Crystal; Case; Theory; Remark; Result
one Li atom on free-standing monolayer 1H-WS2 with O in place of one S of the upper face; where it lands from above, in a periodic sheet of 81 atoms; r2SCAN+rVV10; the spin state depends on the k-mesh; "highest filled level relative to the vacuum (on the atom's side) -3.72 eV; lowest empty level relative to the vacuum (on the atom's side) -3.64 eV"
one Cu atom on free-standing monolayer 1H-MoSe2 with a vacancy of one Mo and all its six Se neighbours; where it lands, in a periodic sheet of 74 atoms; r2SCAN+rVV10; the spin state depends on the k-mesh; "highest filled level relative to the vacuum (on the atom's side) -5.45 eV; lowest empty level relative to the vacuum (on the atom's side) -5.20 eV"
single Mg atom on freestanding h-BN monolayer with a 21.8° tilt grain boundary of pentagon-heptagon (5-7) pairs containing B-B bonds; where it lands from above, in a periodic sheet of 96 atoms; HSE06+rVV10 on r2SCAN+rVV10 geometries; the cell has a second, opposite boundary; "highest filled level relative to the vacuum (on the atom's side) -4.77 eV; lowest empty level relative to the vacuum (on the atom's side) -2.17 eV"
one Pb atom on free-standing monolayer 1H-WSe2 with one Se vacancy in the upper face; where it lands from above, in a periodic sheet of 80 atoms; HSE06+rVV10 on r2SCAN+rVV10 geometries; -; "highest filled level relative to the vacuum (on the atom's side) -5.17 eV; lowest empty level relative to the vacuum (on the atom's side) -4.21 eV"
Pd adatom on a free-standing 1T-HfS2 monolayer containing a single top-layer S vacancy; where it lands from above, in a periodic sheet of 47 atoms; HSE06+rVV10 on r2SCAN+rVV10 geometries; -; "highest filled level relative to the vacuum (on the atom's side) -6.62 eV; lowest empty level relative to the vacuum (on the atom's side) -4.78 eV"
one Rh atom on free-standing monolayer h-BN with a single B vacancy, at 6% biaxial tension; where it lands, in a periodic sheet of 71 atoms; HSE06+rVV10 on r2SCAN+rVV10 geometries; -; "highest filled level relative to the vacuum (on the atom's side) -6.25 eV; lowest empty level relative to the vacuum (on the atom's side) -3.06 eV"
one Ni atom on free-standing pristine monolayer 1H-WSe2, at 6% biaxial tension; where it lands, in a periodic sheet of 81 atoms; HSE06+rVV10 on r2SCAN+rVV10 geometries; -; "highest filled level relative to the vacuum (on the atom's side) -5.57 eV; lowest empty level relative to the vacuum (on the atom's side) -4.44 eV"
lone sodium (Na) atom on free-standing pristine monolayer h-BN, lattice stretched 6% in both in-plane directions; where it lands, in a periodic sheet of 72 atoms; r2SCAN+rVV10; -; "highest filled level relative to the vacuum (on the atom's side) -3.08 eV; lowest empty level relative to the vacuum (on the atom's side) -1.90 eV"
Sr adatom on free-standing 1H-MoS2 monolayer with a MoS_3 vacancy cut from the upper face, one Mo removed with three of its S neighbours; where it lands from above, in a periodic sheet of 77 atoms; r2SCAN+rVV10; -; "highest filled level relative to the vacuum (on the atom's side) -4.66 eV; lowest empty level relative to the vacuum (on the atom's side) -4.19 eV"
single Ag atom on suspended 1H-MoS2 monolayer with a nearest opposite-face pair of S vacancies at 6% biaxial tension; where it lands, in a periodic sheet of 79 atoms; r2SCAN+rVV10; -; "highest filled level relative to the vacuum (on the atom's side) -5.62 eV; lowest empty level relative to the vacuum (on the atom's side) -5.17 eV"
one K atom on free-standing monolayer 1T-PtS2 with one S vacancy in the upper face; where it lands from above, in a periodic sheet of 47 atoms; r2SCAN+rVV10; -; "highest filled level relative to the vacuum (on the atom's side) -4.61 eV; lowest empty level relative to the vacuum (on the atom's side) -4.16 eV"
one Pt atom on free-standing monolayer h-BN with a single B vacancy; where it lands, in a periodic sheet of 71 atoms; r2SCAN+rVV10; -; "highest filled level relative to the vacuum (on the atom's side) -4.36 eV; lowest empty level relative to the vacuum (on the atom's side) -3.78 eV"
single Sb atom on freestanding pristine monolayer 1H-WSe2; where it lands, in a periodic sheet of 81 atoms; r2SCAN+rVV10; -; "highest filled level relative to the vacuum (on the atom's side) -5.29 eV; lowest empty level relative to the vacuum (on the atom's side) -3.65 eV"
Ir adatom on a free-standing 1H-MoS2 monolayer containing a single top-layer S vacancy; where it lands from above, in a periodic sheet of 80 atoms; HSE06+rVV10 on r2SCAN+rVV10 geometries; -; "highest filled level relative to the vacuum (on the atom's side) -6.13 eV; lowest empty level relative to the vacuum (on the atom's side) -4.62 eV"
one Al atom on substrate-free monolayer 1H-MoTe2 with one vacant Mo site; where it lands, in a periodic sheet of 62 atoms; r2SCAN+rVV10; -; "highest filled level relative to the vacuum (on the atom's side) -5.04 eV; lowest empty level relative to the vacuum (on the atom's side) -4.56 eV"
isolated Ta atom on free-standing monolayer 1H-MoS2 with one ring bounded by three vacant S columns; where it lands, in a periodic sheet of 75 atoms; r2SCAN+rVV10; -; "highest filled level relative to the vacuum (on the atom's side) -5.46 eV; lowest empty level relative to the vacuum (on the atom's side) -5.00 eV"
single Mn atom on freestanding pristine monolayer InSe; where it lands, in a periodic sheet of 64 atoms; HSE06+rVV10 on r2SCAN+rVV10 geometries; the spin state depends on the k-mesh; "highest filled level relative to the vacuum (on the atom's side) -4.17 eV; lowest empty level relative to the vacuum (on the atom's side) -3.81 eV"
Sb adatom on free-standing 1H-MoS2 monolayer with a MoS_3 vacancy cut from the upper face, one Mo removed with three of its S neighbours; where it lands from above, in a periodic sheet of 77 atoms; r2SCAN+rVV10; -; "highest filled level relative to the vacuum (on the atom's side) -5.67 eV; lowest empty level relative to the vacuum (on the atom's side) -5.20 eV"
one W adatom on free-standing monolayer h-BN with a tetravacancy (one N and its three neighbours removed) with O substituted at all 6 rim sites; where it lands, in a periodic sheet of 68 atoms; r2SCAN+rVV10; -; "highest filled level relative to the vacuum (on the atom's side) -3.33 eV; lowest empty level relative to the vacuum (on the atom's side) -1.43 eV"
one Y atom on free-standing monolayer 1H-MoSe2 with one Se vacancy in the upper face; where it lands from above, in a periodic sheet of 80 atoms; HSE06+rVV10 on r2SCAN+rVV10 geometries; -; "highest filled level relative to the vacuum (on the atom's side) -4.99 eV; lowest empty level relative to the vacuum (on the atom's side) -4.01 eV"
single Ti atom on freestanding pristine monolayer 1H-WSe2; where it lands, in a periodic sheet of 81 atoms; r2SCAN+rVV10; -; "highest filled level relative to the vacuum (on the atom's side) -3.82 eV; lowest empty level relative to the vacuum (on the atom's side) -3.50 eV"
Cs single atom + V_Se(top) + V_Se(bottom), same column, in free-standing 1H-MoSe2 monolayer; where it lands, in a periodic sheet of 79 atoms; HSE06+rVV10 on r2SCAN+rVV10 geometries; -; "highest filled level relative to the vacuum (on the atom's side) -4.55 eV; lowest empty level relative to the vacuum (on the atom's side) -3.39 eV"
free-standing monolayer h-BN with a four-atom hole (one N and its three neighbours) whose 6 rim atoms each carry one H; in a periodic sheet of 74 atoms; r2SCAN+rVV10; -; "highest filled level relative to the vacuum -5.99 eV; lowest empty level relative to the vacuum -0.99 eV"
free-standing monolayer 1H-MoS2 with O in place of both S atoms of one column; in a periodic sheet of 81 atoms; r2SCAN+rVV10; -; "highest filled level relative to the vacuum -6.11 eV; lowest empty level relative to the vacuum -4.48 eV"